First-principles data

When Rb3Mo7S14F3 in P-1 is calculated with r²SCAN+rVV10, the volumetric mass density is 4.25 g/cc, the energy relative to the most stable decomposition products is 50 meV/atom and the atomisation energy per atom is 4.71 eV per atom.
We ran r2SCAN meta-GGA on CuTiS2 in P-3m1 and found that its volumetric mass density is 4.75 g/cc, its energy relative to the most stable decomposition products is 135 meV/atom, its atomisation energy per atom is 4.68 eV per atom and its density of states at the Fermi level is 0.41 per eV per atom.